Relaxed structures from a DFT study of a Si dangling bond (backed by two Si and one Ge, a model of the Pb1 centre) near the interface of SiO2 on Si0.5Ge0.5(001) strained to Si

They can include metastable forms and reference structures, such as a clean host or a free molecule. Learned potentials proposed many of the starting structures, and made any amorphous part.

A reaction's end (FGe44H6O69Si89, net moment 1 μB), relaxed in r2SCAN:
209
Lattice="10.8886 0 0 0 10.8886 0 0.5626 0.159 30.5215" pbc="T T T"
O 2.858 8.165 0.131
O 8.372 2.672 0.253
Si 4.403 4.138 0.64
Si 1.687 7.088 0.583
Si 3.931 9.326 0.618
Si 1.315 1.252 0.711
Si 9.137 9.105 0.742
Si 7.282 1.544 0.769
Si 9.439 3.79 0.836
Si 7.496 7.355 0.753
Si 2.797 5.396 1.86
Ge 5.616 8.235 1.934
Si 8.304 5.502 1.992
Ge 0.135 8.234 1.961
Si 2.809 10.884 1.998
Ge 5.72 2.796 2.059
Si 8.28 10.822 2.116
Ge 0.101 2.646 2.174
Ge 4.2 6.77 3.297
Ge 4.211 1.39 3.361
Si 1.529 4.092 3.392
Ge 9.706 6.796 3.424
Si 1.485 9.559 3.424
Si 7.017 4.167 3.472
Si 6.873 9.557 3.478
Ge 9.618 1.271 3.554
Si 2.871 8.18 4.733
Si 2.881 2.772 4.784
Si 8.317 2.769 4.85
Ge 0.165 5.403 4.846
Ge 5.549 5.441 4.826
Si 8.299 8.197 4.788
Ge 0.141 10.815 4.925
Ge 5.526 10.9 4.867
Ge 1.541 1.391 6.221
Ge 6.955 1.401 6.24
Si 4.186 4.092 6.23
Ge 1.562 6.825 6.206
Ge 6.966 6.831 6.217
Si 4.147 9.514 6.211
Si 9.657 4.073 6.25
Si 9.604 9.492 6.264
Ge 5.576 2.779 7.648
Si 2.86 5.431 7.634
Si 8.292 5.412 7.61
Ge 0.141 8.176 7.632
Ge 5.568 8.219 7.626
Si 2.832 10.859 7.618
Si 8.281 10.873 7.635
Ge 0.15 2.752 7.66
Ge 4.172 1.364 9.005
Si 1.536 4.094 9.046
Si 6.974 4.101 9.049
Ge 9.642 6.77 9.019
Si 1.5 9.538 9.036
Si 6.939 9.556 9.043
Ge 9.623 1.357 9.057
Ge 4.194 6.817 9.051
Si 2.872 2.751 10.43
Si 2.843 8.22 10.44
Si 8.292 8.174 10.377
Ge 5.543 10.899 10.439
Si 8.292 2.761 10.463
Ge 5.592 5.424 10.459
Ge 11.025 5.395 10.451
Ge 11.013 10.853 10.466
Ge 1.547 1.369 11.844
Si 4.201 4.079 11.847
Ge 1.528 6.801 11.841
Ge 6.998 6.822 11.849
Si 9.585 9.488 11.799
Si 4.155 9.584 11.845
Ge 6.9 1.41 11.87
Si 9.652 4.071 11.872
Si 2.897 5.423 13.238
Ge 10.953 8.148 13.207
Ge 5.574 8.251 13.176
Si 8.207 10.803 13.158
Ge 11.054 2.733 13.259
Si 8.331 5.424 13.266
Si 2.851 10.904 13.313
Ge 5.528 2.799 13.355
Ge 9.601 1.233 14.493
Si 1.575 4.088 14.64
Ge 4.264 6.855 14.602
Si 1.45 9.473 14.566
Si 6.993 4.151 14.702
Ge 9.634 6.792 14.733
Si 6.894 9.541 14.652
Ge 4.144 1.408 14.826
Si 8.328 2.651 15.914
Si 2.8 8.168 15.943
Si 10.925 10.735 15.896
Ge 11.104 5.402 16.079
Ge 5.811 5.708 16.095
Si 8.246 8.231 16.053
Si 2.989 3.018 16.221
Ge 5.594 10.882 16.159
O 1.011 0.915 16.654
Si 9.99 3.636 17.163
Si 4.234 4.613 17.349
Si 7.293 1.158 17.393
Si 1.83 6.586 17.371
Si 3.981 9.581 17.353
Si 9.404 9.737 17.358
O 2.232 2.726 17.693
Si 0.733 2.084 17.755
Ge 6.957 7.163 17.764
O 3.086 5.668 17.891
O 8.392 10.927 17.895
H 3.065 10.527 18.052
O 5.051 4.011 18.626
O 6.781 1.987 18.703
O 1.117 7.277 18.668
O 9.911 8.921 18.702
Si 5.349 8.535 18.889
O 11.21 1.318 19.114
Si 6.345 3.395 19.366
O 7.625 4.417 19.387
F 0.743 4.485 19.409
Si 10.64 7.667 19.422
O 9.675 6.318 19.452
H 10.878 5.021 19.583
Si 8.051 5.98 19.621
O 5.942 9.829 19.738
O 4.759 7.505 20.032
Si 10.918 1.218 20.69
O 5.874 3.12 20.872
O 11.027 8.083 20.93
O 9.318 1.129 21.011
O 7.788 6.297 21.207
Si 5.633 10.391 21.234
O 0.688 10.709 21.208
O 4.676 0.799 21.283
O 0.656 2.505 21.397
O 3.276 2.977 21.502
Si 4.565 7.647 21.639
Si 4.739 2.356 21.732
Si 10.929 9.389 21.884
O 7.033 10.839 21.885
O 3.053 7.201 21.997
O 4.886 9.191 22.04
Si 8.593 0.2 22.133
O 1.57 4.904 22.068
Si 1.827 3.287 22.172
O 9.35 9.657 22.151
O 5.573 6.691 22.456
Si 7.063 6.113 22.658
Si 2.369 6.038 22.893
O 7.027 4.559 23.129
O 5.242 2.545 23.264
O 0.803 9.12 23.271
O 8.771 0.913 23.564
O 1.726 2.724 23.68
O 3.555 5.24 23.651
O 7.777 6.968 23.837
O 1.429 6.697 24.023
Si 6.251 3.504 24.098
H 2.17 3.185 24.399
Si 0.71 8.065 24.488
O 10.071 7.723 24.805
O 7.262 2.561 24.929
Si 8.128 1.198 25.008
O 5.411 4.357 25.191
Si 3.989 5.111 25.191
Si 8.613 7.213 25.203
O 7.206 10.812 25.443
O 2.814 4.201 25.85
O 1.394 8.687 25.792
O 4.096 6.568 25.862
O 9.361 1.432 26.026
O 8.718 5.806 26.017
O 7.971 8.364 26.157
O 5.454 8.841 26.23
Si 6.905 9.556 26.43
H 2.885 10.631 26.424
O 0.796 2.691 26.676
Si 4.574 7.672 26.946
Si 2.183 9.464 26.967
Si 10.19 2.237 27.149
Si 2.075 3.562 27.138
O 9.384 3.61 27.485
Si 8.991 5.188 27.49
O 3.271 8.401 27.575
O 3.154 2.61 27.868
O 5.306 4.177 27.935
O 6.95 10.168 27.938
O 1.663 4.778 28.108
O 5.448 6.861 28.054
O 1.125 9.966 28.087
O 5.433 1.468 28.244
O 10.217 6.037 28.166
O 7.634 5.355 28.349
O 10.376 1.196 28.384
Si 4.61 2.83 28.532
Si 6.051 5.463 28.616
Si 6.185 0.237 28.997
Si 0.601 5.542 29.051
Si 11.034 10.773 29.089
O 9.918 9.752 29.686
O 1.408 6.741 29.777
H 7.76 7.286 29.843
O 5.102 10.227 29.807
O 7.263 0.913 29.985
O 4.465 3.12 30.12
O 10.908 4.485 30.115
H 2.443 2.302 30.222
O 5.779 5.385 30.22
O 0.947 0.339 30.413

A reaction's end (FGe44H6O69Si89, net moment 1 μB), relaxed in r2SCAN:
209
Lattice="10.8886 0 0 0 10.8886 0 0.5626 0.159 30.5215" pbc="T T T"
O 2.86 8.164 0.128
O 8.378 2.673 0.247
Si 4.393 4.148 0.634
Si 1.686 7.09 0.578
Si 3.934 9.324 0.616
Si 1.317 1.249 0.705
Si 9.139 9.109 0.739
Si 7.282 1.548 0.76
Si 9.446 3.79 0.831
Si 7.499 7.356 0.752
Si 2.793 5.4 1.864
Ge 5.618 8.236 1.935
Ge 5.722 2.806 2.049
Si 8.311 5.504 1.988
Ge 0.137 8.238 1.959
Si 2.813 10.885 1.994
Si 8.279 10.827 2.112
Ge 0.104 2.644 2.171
Ge 4.202 6.772 3.298
Ge 4.217 1.396 3.355
Si 1.529 4.092 3.394
Ge 9.71 6.799 3.424
Si 1.49 9.562 3.422
Si 7.021 4.17 3.469
Si 6.876 9.561 3.478
Ge 9.619 1.274 3.552
Si 2.876 8.185 4.735
Si 2.888 2.774 4.785
Si 8.322 2.775 4.849
Ge 0.168 5.406 4.85
Ge 5.554 5.445 4.825
Si 8.304 8.201 4.79
Ge 0.145 10.819 4.923
Ge 5.53 10.907 4.866
Ge 1.548 1.392 6.221
Ge 6.962 1.407 6.24
Si 4.193 4.096 6.232
Ge 1.567 6.829 6.208
Ge 6.971 6.835 6.218
Si 4.153 9.521 6.214
Si 9.66 4.077 6.256
Si 9.611 9.496 6.267
Si 2.868 5.437 7.636
Si 8.296 5.419 7.617
Ge 0.15 8.182 7.637
Ge 5.574 8.226 7.63
Si 2.836 10.862 7.625
Si 8.29 10.881 7.637
Ge 0.16 2.755 7.662
Ge 5.585 2.787 7.651
Ge 4.177 1.373 9.005
Si 1.544 4.101 9.048
Ge 9.648 6.779 9.024
Si 1.509 9.537 9.05
Si 6.948 9.565 9.044
Ge 9.636 1.36 9.062
Si 6.979 4.11 9.06
Ge 4.199 6.823 9.056
Si 2.885 2.764 10.433
Si 8.301 8.187 10.382
Ge 5.546 10.906 10.436
Si 8.311 2.772 10.465
Ge 5.594 5.436 10.472
Ge 11.033 5.403 10.453
Si 2.85 8.216 10.459
Ge 11.023 10.854 10.477
Ge 1.563 1.38 11.841
Si 9.597 9.486 11.817
Ge 6.912 1.421 11.854
Si 4.202 4.095 11.865
Si 9.666 4.086 11.883
Ge 1.533 6.79 11.866
Ge 7.005 6.841 11.854
Si 4.169 9.588 11.852
Ge 10.957 8.135 13.235
Ge 5.588 8.264 13.196
Si 8.201 10.81 13.15
Ge 11.077 2.745 13.26
Ge 5.566 2.816 13.344
Si 2.887 5.409 13.284
Si 8.338 5.447 13.272
Si 2.866 10.914 13.31
Ge 9.597 1.261 14.466
Ge 4.265 6.87 14.613
Si 1.458 9.488 14.563
Si 1.58 4.054 14.706
Si 7.014 4.184 14.719
Si 6.918 9.557 14.675
Ge 4.199 1.414 14.794
Ge 9.616 6.795 14.781
Si 8.355 2.671 15.877
Si 2.825 8.217 15.948
Si 10.906 10.756 15.858
Ge 11.106 5.395 16.099
Ge 5.805 5.728 16.114
Si 8.256 8.266 16.109
Si 3.068 2.967 16.234
Ge 5.642 10.929 16.168
O 0.981 1.006 16.527
Si 1.825 6.641 17.345
Si 3.982 9.657 17.345
Si 7.338 1.238 17.405
Si 4.217 4.632 17.359
Si 9.43 9.796 17.394
O 2.466 2.488 17.737
Si 0.918 1.971 17.816
Ge 6.904 7.21 17.774
O 8.422 0.11 17.913
Si 10.568 3.919 17.866
O 3.049 5.675 17.87
H 3.043 10.61 17.999
H 9.172 3.773 18.291
O 1.091 7.311 18.637
O 6.806 2.085 18.692
O 4.992 4.042 18.665
O 9.973 9.031 18.743
Si 5.3 8.576 18.889
O 0.466 1.072 19.088
F 0.501 4.523 19.135
Si 6.302 3.453 19.395
O 9.563 6.467 19.396
Si 10.631 7.703 19.425
O 7.516 4.534 19.465
Si 7.993 6.086 19.659
O 5.936 9.839 19.745
O 4.694 7.544 20.022
Si 10.99 1.134 20.665
O 5.853 3.101 20.889
O 11.05 8.084 20.94
O 9.385 1.063 20.966
O 0.688 2.511 21.233
O 4.69 0.772 21.332
O 7.789 6.393 21.257
Si 5.66 10.376 21.254
O 0.761 10.692 21.319
O 3.273 2.936 21.527
Si 4.54 7.648 21.638
Si 4.738 2.332 21.76
Si 10.968 9.357 21.935
O 7.078 10.818 21.863
O 1.593 4.91 21.952
O 3.026 7.23 22.021
Si 8.636 0.188 22.122
Si 1.798 3.292 22.098
O 4.93 9.169 22.066
O 9.394 9.649 22.208
O 5.519 6.637 22.421
Si 7.026 6.124 22.672
Si 2.35 6.017 22.854
O 7.029 4.558 23.115
O 5.246 2.535 23.287
O 0.831 9.057 23.323
O 8.776 0.958 23.529
O 1.575 2.769 23.61
O 3.526 5.207 23.618
O 7.656 6.979 23.898
O 1.383 6.605 24.004
Si 6.257 3.512 24.097
H 2.034 3.199 24.339
Si 0.676 7.967 24.5
O 10.02 7.646 24.737
O 7.27 2.574 24.935
Si 8.139 1.21 24.985
O 5.409 4.378 25.174
Si 3.975 5.11 25.158
Si 8.567 7.198 25.216
O 7.226 10.812 25.415
O 2.811 4.197 25.832
O 4.082 6.577 25.816
O 1.313 8.524 25.86
O 9.373 1.431 26.006
O 8.675 5.795 26.037
O 7.998 8.379 26.179
O 5.473 8.837 26.196
H 2.78 10.548 26.285
Si 6.915 9.566 26.414
O 0.794 2.697 26.661
Si 4.583 7.669 26.904
Si 2.142 9.4 26.938
Si 10.193 2.232 27.136
Si 2.072 3.568 27.124
O 9.381 3.599 27.486
Si 8.979 5.175 27.502
O 3.289 8.404 27.549
O 3.144 2.615 27.864
O 5.303 4.171 27.926
O 6.941 10.185 27.918
O 5.458 6.85 28.006
O 1.659 4.788 28.09
O 1.133 9.949 28.082
O 5.417 1.468 28.246
O 10.207 6.029 28.167
O 10.386 1.184 28.365
O 7.632 5.332 28.378
Si 4.599 2.832 28.529
Si 6.043 5.46 28.605
Si 6.182 0.241 28.991
Si 0.6 5.543 29.044
Si 11.043 10.765 29.078
O 9.923 9.751 29.682
O 1.407 6.742 29.772
H 7.758 7.287 29.843
O 5.112 10.222 29.807
O 7.263 0.92 29.975
O 4.457 3.127 30.117
O 10.92 4.482 30.112
H 2.445 2.305 30.221
O 5.746 5.406 30.206
O 0.955 0.337 30.4

A reaction's end (FGe44H6O69Si89, net moment 1 μB), relaxed in r2SCAN:
209
Lattice="10.8886 0 0 0 10.8886 0 0.5626 0.159 30.5215" pbc="T T T"
O 2.857 8.147 0.141
O 8.366 2.656 0.255
Si 4.388 4.13 0.63
Si 1.686 7.071 0.59
Si 3.929 9.309 0.629
Si 1.312 1.221 0.702
Si 9.13 9.089 0.749
Si 7.274 1.527 0.765
Si 9.434 3.772 0.841
Si 7.492 7.337 0.762
Si 2.793 5.381 1.87
Ge 5.613 8.217 1.945
Ge 5.708 2.782 2.049
Si 8.301 5.483 2
Ge 0.13 8.216 1.965
Si 2.804 10.866 2.005
Si 8.272 10.808 2.119
Ge 0.099 2.619 2.168
Ge 4.197 6.752 3.307
Ge 4.209 1.374 3.364
Si 1.525 4.069 3.394
Ge 9.704 6.779 3.431
Si 1.481 9.541 3.43
Si 7.008 4.146 3.472
Si 6.871 9.541 3.486
Ge 9.614 1.254 3.557
Si 2.868 8.164 4.743
Si 2.879 2.754 4.791
Ge 5.547 5.422 4.833
Si 8.298 8.18 4.797
Si 8.313 2.753 4.853
Ge 0.164 5.383 4.852
Ge 0.137 10.798 4.93
Ge 5.524 10.885 4.874
Ge 1.539 1.372 6.227
Ge 6.956 1.384 6.248
Si 4.186 4.074 6.239
Ge 1.562 6.805 6.215
Ge 6.966 6.813 6.224
Si 4.146 9.498 6.22
Si 9.655 4.056 6.258
Si 9.604 9.475 6.274
Si 2.862 5.413 7.645
Si 8.292 5.397 7.62
Ge 0.143 8.159 7.643
Ge 5.569 8.203 7.635
Si 2.83 10.843 7.628
Si 8.283 10.856 7.646
Ge 0.151 2.735 7.668
Ge 5.578 2.763 7.658
Ge 4.171 1.348 9.015
Ge 9.643 6.755 9.031
Si 1.503 9.52 9.049
Ge 9.625 1.341 9.069
Si 1.539 4.075 9.057
Si 6.976 4.085 9.062
Ge 4.197 6.8 9.063
Si 6.942 9.539 9.054
Si 2.879 2.737 10.446
Si 8.295 8.16 10.393
Ge 5.543 10.883 10.447
Si 8.296 2.747 10.477
Ge 5.596 5.409 10.476
Ge 11.027 5.378 10.459
Si 2.848 8.202 10.455
Ge 11.018 10.838 10.479
Si 9.59 9.475 11.815
Ge 1.555 1.353 11.859
Ge 6.896 1.397 11.876
Si 4.208 4.064 11.869
Si 9.659 4.058 11.886
Ge 1.532 6.779 11.852
Ge 7.004 6.806 11.868
Si 4.164 9.565 11.86
Ge 10.958 8.126 13.217
Ge 5.581 8.233 13.198
Si 8.203 10.793 13.165
Ge 11.063 2.722 13.273
Si 2.897 5.405 13.26
Si 8.339 5.408 13.288
Si 2.863 10.886 13.328
Ge 5.542 2.787 13.379
Ge 9.593 1.232 14.491
Ge 4.267 6.836 14.622
Si 1.463 9.447 14.57
Si 1.584 4.066 14.671
Si 7.011 4.137 14.735
Si 6.91 9.526 14.668
Ge 4.156 1.393 14.844
Ge 9.642 6.78 14.755
Si 10.929 10.728 15.865
Si 8.366 2.654 15.959
Si 2.811 8.157 15.968
Ge 11.121 5.398 16.106
Ge 5.816 5.697 16.117
Si 8.265 8.226 16.079
Ge 5.615 10.872 16.172
Si 2.999 2.991 16.255
O 1.024 0.954 16.557
Si 10.015 3.657 17.238
Si 7.319 1.142 17.41
Si 4.248 4.586 17.376
Si 1.85 6.573 17.403
Si 3.992 9.58 17.366
Si 9.447 9.736 17.369
Si 0.733 2.047 17.726
O 2.231 2.693 17.734
Ge 6.967 7.15 17.777
O 3.089 5.629 17.924
O 8.419 10.912 17.914
H 3.072 10.535 18.05
O 6.809 1.969 18.723
O 5.062 3.977 18.654
O 1.145 7.213 18.725
O 10.006 8.938 18.694
Si 5.376 8.545 18.893
O 11.164 1.171 19.014
O 7.656 4.415 19.337
Si 6.387 3.391 19.368
Si 10.662 7.652 19.446
O 9.642 6.382 19.466
Si 8.066 5.974 19.635
O 5.983 9.859 19.701
O 4.807 7.545 20.071
Si 11.019 1.244 20.614
O 5.975 3.132 20.896
O 11.059 8.127 20.942
O 9.443 1.32 21.103
O 0.86 2.597 21.054
O 4.695 0.84 21.225
O 7.71 6.289 21.197
Si 5.692 10.46 21.182
O 0.75 10.765 21.22
O 3.383 3.077 21.487
H 9.327 3.115 21.594
Si 4.805 2.382 21.72
Si 4.624 7.726 21.676
F 9.4 4.018 21.824
O 7.095 10.991 21.768
O 1.664 5.019 21.86
Si 10.955 9.442 21.871
Si 1.883 3.403 22.006
O 3.095 7.339 22.035
O 5.001 9.267 22.045
Si 8.636 0.308 22.125
O 9.376 9.764 22.076
O 5.579 6.754 22.531
Si 7.058 6.119 22.677
Si 2.373 6.118 22.815
O 6.955 4.586 23.191
O 5.27 2.503 23.267
O 0.767 9.185 23.29
O 1.582 2.841 23.488
O 8.744 0.961 23.585
O 3.503 5.28 23.619
O 7.836 6.968 23.822
O 1.357 6.715 23.914
Si 6.211 3.502 24.135
H 1.957 3.272 24.264
Si 0.704 8.084 24.468
O 10.08 7.767 24.865
Si 8.089 1.209 25.035
O 7.226 2.576 24.987
O 5.306 4.316 25.201
Si 3.911 5.115 25.164
Si 8.624 7.217 25.212
O 7.175 10.805 25.433
O 2.709 4.217 25.793
O 1.465 8.657 25.753
O 4.042 6.558 25.865
O 8.727 5.808 26.025
O 9.32 1.415 26.06
O 7.943 8.355 26.154
O 5.428 8.825 26.215
Si 6.875 9.545 26.421
H 2.881 10.632 26.452
O 0.772 2.659 26.666
Si 4.551 7.656 26.941
Si 2.183 9.449 26.964
Si 2.044 3.552 27.108
Si 10.169 2.223 27.166
O 9.382 3.608 27.498
Si 8.992 5.188 27.498
O 3.267 8.397 27.597
O 3.159 2.621 27.812
O 5.324 4.161 27.929
O 6.92 10.158 27.928
O 5.439 6.844 28.037
O 1.641 4.751 28.103
O 1.081 9.933 28.053
O 10.214 6.034 28.18
O 5.408 1.455 28.253
O 10.369 1.185 28.402
O 7.633 5.358 28.353
Si 4.597 2.828 28.515
Si 6.048 5.454 28.612
Si 6.17 0.225 28.999
Si 0.597 5.526 29.057
Si 11.025 10.747 29.083
O 9.906 9.736 29.692
O 1.418 6.717 29.78
O 5.098 10.213 29.82
H 7.753 7.272 29.853
O 7.258 0.9 29.977
O 4.428 3.129 30.101
O 10.903 4.472 30.123
H 2.436 2.272 30.21
O 5.767 5.38 30.215
O 0.967 0.294 30.396

A reaction's end (FGe44H6O69Si89, net moment 1 μB), relaxed in r2SCAN:
209
Lattice="10.8886 0 0 0 10.8886 0 0.5626 0.159 30.5215" pbc="T T T"
O 2.856 8.164 0.131
O 8.371 2.674 0.246
Si 4.391 4.144 0.629
Si 1.683 7.088 0.578
Si 3.93 9.323 0.62
Si 1.313 1.248 0.704
Si 9.135 9.108 0.74
Si 7.279 1.546 0.758
Si 9.438 3.791 0.832
Si 7.493 7.357 0.753
Si 2.791 5.398 1.86
Ge 5.613 8.235 1.938
Ge 5.717 2.804 2.048
Si 8.303 5.504 1.989
Ge 0.133 8.236 1.958
Si 2.808 10.886 1.996
Si 8.275 10.827 2.112
Ge 0.097 2.641 2.169
Ge 4.195 6.771 3.299
Ge 4.211 1.397 3.356
Si 1.524 4.091 3.39
Ge 9.703 6.801 3.423
Si 1.482 9.564 3.422
Si 7.014 4.17 3.469
Si 6.87 9.562 3.478
Ge 9.611 1.276 3.555
Si 2.868 8.187 4.736
Si 2.88 2.776 4.784
Ge 0.163 5.407 4.844
Ge 5.547 5.446 4.827
Si 8.298 8.204 4.789
Si 8.315 2.778 4.853
Ge 0.139 10.821 4.924
Ge 5.525 10.908 4.866
Ge 1.541 1.396 6.221
Ge 6.953 1.409 6.242
Si 4.184 4.097 6.233
Ge 1.558 6.83 6.206
Ge 6.964 6.839 6.218
Si 4.146 9.524 6.213
Si 9.656 4.084 6.255
Si 9.602 9.499 6.268
Si 2.859 5.44 7.636
Si 8.292 5.427 7.617
Ge 0.14 8.183 7.635
Ge 5.568 8.231 7.63
Si 2.832 10.868 7.624
Si 8.28 10.883 7.639
Ge 0.156 2.763 7.661
Ge 5.575 2.787 7.652
Ge 4.171 1.375 9.014
Ge 9.637 6.789 9.031
Si 1.5 9.542 9.04
Ge 9.624 1.372 9.055
Si 1.54 4.103 9.054
Si 6.974 4.113 9.052
Ge 4.192 6.827 9.053
Si 6.936 9.571 9.05
Si 2.883 2.769 10.446
Si 2.845 8.227 10.449
Si 8.289 8.199 10.393
Si 8.296 2.778 10.465
Ge 5.591 5.438 10.461
Ge 11.021 5.404 10.453
Ge 5.542 10.914 10.452
Ge 11.014 10.865 10.46
Ge 1.547 1.376 11.838
Ge 1.528 6.8 11.846
Si 9.58 9.524 11.812
Ge 6.906 1.433 11.874
Si 4.22 4.094 11.87
Si 9.648 4.091 11.882
Ge 6.988 6.839 11.854
Si 4.155 9.593 11.858
Ge 11.047 2.732 13.25
Ge 10.953 8.164 13.191
Ge 5.573 8.261 13.196
Si 8.208 10.845 13.184
Si 2.897 5.431 13.255
Si 8.321 5.449 13.276
Si 2.849 10.92 13.316
Ge 5.57 2.827 13.384
Ge 9.588 1.286 14.531
Si 1.585 4.048 14.638
Ge 4.253 6.87 14.624
Si 1.437 9.485 14.557
Ge 9.616 6.827 14.733
Si 6.902 9.558 14.664
Ge 4.17 1.418 14.813
Si 7.023 4.194 14.764
Si 2.786 8.203 15.948
Si 10.922 10.762 15.883
Si 8.389 2.722 16.001
Ge 11.149 5.441 15.979
Ge 5.8 5.744 16.135
Si 8.265 8.283 16.086
Si 3.032 3.014 16.217
Ge 5.597 10.893 16.161
O 1.08 0.949 16.547
Si 7.262 1.203 17.395
Si 4.197 4.649 17.368
Si 1.786 6.622 17.356
Si 3.956 9.626 17.357
Si 9.416 9.808 17.401
O 2.345 2.66 17.721
Si 9.894 3.345 17.701
Si 0.883 1.957 17.802
Ge 6.928 7.23 17.763
O 3.014 5.675 17.884
O 8.368 10.978 17.912
H 3.037 10.584 18.032
H 10.038 4.769 18.06
O 6.647 2.05 18.647
O 4.931 4.056 18.692
O 1.052 7.253 18.662
O 9.954 9.021 18.743
Si 5.31 8.564 18.888
O 0.55 1.034 19.095
F 9.266 2.716 19.067
O 7.484 4.539 19.342
Si 6.268 3.451 19.366
O 9.564 6.466 19.479
Si 10.614 7.712 19.454
Si 7.981 6.068 19.641
O 5.94 9.836 19.732
O 4.728 7.526 20.031
Si 11.01 1.137 20.657
O 5.875 3.137 20.889
O 11.078 8.123 20.946
O 9.421 1.017 21.001
O 0.702 2.545 21.175
O 7.732 6.329 21.237
Si 5.682 10.373 21.245
O 4.74 0.787 21.314
O 0.8 10.72 21.358
O 3.293 2.928 21.528
Si 4.549 7.652 21.644
Si 4.768 2.343 21.754
O 1.616 4.914 21.912
O 7.112 10.763 21.86
O 3.032 7.233 22.014
Si 11.012 9.38 21.966
Si 1.81 3.294 22.073
O 4.924 9.18 22.053
Si 8.659 0.164 22.152
O 9.44 9.64 22.28
O 5.515 6.656 22.462
Si 7.016 6.113 22.68
Si 2.356 6.015 22.838
O 7.022 4.557 23.148
O 5.263 2.527 23.287
O 0.887 9.054 23.342
O 8.751 0.969 23.543
O 1.551 2.775 23.579
O 3.524 5.2 23.611
O 7.688 6.977 23.876
O 1.377 6.586 23.986
Si 6.252 3.505 24.12
H 2.005 3.191 24.32
Si 0.695 7.954 24.505
O 10.035 7.656 24.743
Si 8.125 1.208 25.003
O 7.258 2.574 24.972
O 5.385 4.364 25.187
Si 3.958 5.107 25.156
Si 8.581 7.198 25.208
O 7.214 10.808 25.424
O 2.786 4.197 25.823
O 4.065 6.572 25.819
O 1.337 8.484 25.873
O 9.365 1.419 26.02
O 8.684 5.795 26.029
O 7.998 8.374 26.17
O 5.473 8.822 26.192
H 2.775 10.534 26.282
Si 6.912 9.554 26.415
O 0.792 2.685 26.66
Si 4.581 7.66 26.905
Si 2.146 9.386 26.944
Si 10.191 2.226 27.142
Si 2.068 3.561 27.121
O 9.384 3.598 27.484
Si 8.984 5.174 27.495
O 3.301 8.405 27.565
O 3.15 2.612 27.851
O 5.314 4.16 27.926
O 6.936 10.168 27.923
O 5.459 6.838 28.002
O 1.658 4.774 28.097
O 1.128 9.94 28.078
O 5.416 1.457 28.245
O 10.212 6.028 28.16
O 10.388 1.183 28.374
O 7.638 5.334 28.372
Si 4.602 2.824 28.525
Si 6.049 5.451 28.602
Si 6.181 0.232 28.992
Si 0.599 5.539 29.043
Si 11.044 10.758 29.079
O 9.921 9.748 29.684
O 1.409 6.739 29.769
H 7.75 7.289 29.844
O 5.109 10.22 29.813
O 7.264 0.914 29.973
O 4.452 3.123 30.112
O 10.912 4.486 30.114
H 2.434 2.308 30.22
O 5.751 5.398 30.203
O 0.963 0.326 30.399
